First-principles data

Calculations on HfMoTe2SeS (P-3m1, No. 164) (temperature: 300) with a constant relaxation time in r2SCAN with spin-orbit coupling yield a thermopower of the undoped material at 300 K of -102 μV K⁻¹.